Simulation summary

| Crystal | Case | Functional | Remark | Pressure coefficient of the (+2/+1) charge transition level with respect to the valence band edge [meV/GPa] | d[E_C − ε(+2/+1)]/dP [meV/GPa] |
|---|---|---|---|---|---|
| rhombohedral LaAlO3 | magnesium–silicon defect pair (Mg(Al)–Si(Al)), ground-state configuration in each charge state | HSEsol | rough, as the host's stress is far from linear; not checked against measurements | -8 | -3 |